Computed values

With r²SCAN+rVV10, we obtain for amorphous Si13.1Sr9Ti8.3Al7.1O62.5 (remark: a learned potential made the glass) a Cahill minimum lattice thermal conductivity at 300 K of 0.95 W/(m K), a high-temperature amorphous limit of thermal conductivity (Cahill–Pohl) of 1.1 W/(m K), a longitudinal wave velocity of 5.34 km/s and a transverse speed of sound of 2.88 km/s.

With r²SCAN+rVV10, we obtain for amorphous Zn56Si30Sn14 oxide (remark: a learned potential made the glass) a Cahill minimum lattice thermal conductivity at 300 K of 0.95 W/(m K), a high-temperature amorphous limit of thermal conductivity (Cahill–Pohl) of 1.1 W/(m K), a longitudinal wave velocity of 5.05 km/s and a transverse speed of sound of 2.61 km/s.

With r²SCAN+rVV10, we obtain for amorphous InGeTe (atomic ratio In:Ge:Te = 12:38:50) (remark: a learned potential made the glass; its conductivities tend to be high) a Cahill minimum lattice thermal conductivity at 300 K of 0.31 W/(m K), a high-temperature amorphous limit of thermal conductivity (Cahill–Pohl) of 0.31 W/(m K), a longitudinal wave velocity of 2.64 km/s and a transverse speed of sound of 1.47 km/s.

Calculations on Si-La-O glass (cation ratio Si:La = 89:11) with r²SCAN+rVV10 (remark: a learned potential made the glass) yield a Cahill minimum lattice thermal conductivity at 300 K of 0.97 W/(m K), a high-temperature amorphous limit of thermal conductivity (Cahill–Pohl) of 1.1 W/(m K), a longitudinal wave velocity of 5.31 km/s and a transverse speed of sound of 3.18 km/s.

Calculations on amorphous Si92Ca8 oxide with r²SCAN+rVV10 (remark: a learned potential made the glass) yield a Cahill minimum lattice thermal conductivity at 300 K of 1.1 W/(m K), a high-temperature amorphous limit of thermal conductivity (Cahill–Pohl) of 1.3 W/(m K), a longitudinal wave velocity of 6.09 km/s and a transverse speed of sound of 3.57 km/s.

Calculations on amorphous Al53Ba22Hf13Sr12 oxide with r²SCAN+rVV10 (remark: a learned potential made the glass) yield a Cahill minimum lattice thermal conductivity at 300 K of 0.81 W/(m K), a high-temperature amorphous limit of thermal conductivity (Cahill–Pohl) of 0.89 W/(m K), a longitudinal wave velocity of 4.70 km/s and a transverse speed of sound of 2.43 km/s.

Calculations on Hf-Mg-O glass (cation ratio Hf:Mg = 88:12) with r²SCAN+rVV10 (remark: a learned potential made the glass) yield a Cahill minimum lattice thermal conductivity at 300 K of 0.92 W/(m K), a high-temperature amorphous limit of thermal conductivity (Cahill–Pohl) of 1.0 W/(m K), a longitudinal wave velocity of 4.82 km/s and a transverse speed of sound of 2.49 km/s.

With r²SCAN+rVV10, we obtain for amorphous SiB1.667C2.095 (density 2.629 g/cm³) (remark: a learned potential made the glass) a Cahill minimum lattice thermal conductivity at 300 K of 1.7 W/(m K), a high-temperature amorphous limit of thermal conductivity (Cahill–Pohl) of 3.1 W/(m K), a longitudinal wave velocity of 11.4 km/s and a transverse speed of sound of 6.75 km/s.

With r²SCAN+rVV10, we obtain for amorphous As25Se70S5 (remark: a learned potential made the glass; its conductivities tend to be high) a Cahill minimum lattice thermal conductivity at 300 K of 0.25 W/(m K), a high-temperature amorphous limit of thermal conductivity (Cahill–Pohl) of 0.25 W/(m K), a longitudinal wave velocity of 2.10 km/s and a transverse speed of sound of 1.09 km/s.

Calculations on amorphous Ta18.7Al5.8Nb3.7Si2.4O69.4 with r²SCAN+rVV10 (remark: a learned potential made the glass) yield a Cahill minimum lattice thermal conductivity at 300 K of 0.79 W/(m K), a high-temperature amorphous limit of thermal conductivity (Cahill–Pohl) of 0.85 W/(m K), a longitudinal wave velocity of 4.07 km/s and a transverse speed of sound of 2.34 km/s.

Calculations on amorphous La24.7Zr12.7O62.5 with r²SCAN+rVV10 (remark: a learned potential made the glass) yield a Cahill minimum lattice thermal conductivity at 300 K of 0.80 W/(m K), a high-temperature amorphous limit of thermal conductivity (Cahill–Pohl) of 0.87 W/(m K), a longitudinal wave velocity of 4.85 km/s and a transverse speed of sound of 2.46 km/s.

With r²SCAN+rVV10, we obtain for amorphous Si57Sr35Al8 oxynitride with 36% N (remark: a learned potential made the glass) a Cahill minimum lattice thermal conductivity at 300 K of 1.0 W/(m K), a high-temperature amorphous limit of thermal conductivity (Cahill–Pohl) of 1.2 W/(m K), a longitudinal wave velocity of 5.82 km/s and a transverse speed of sound of 3.21 km/s.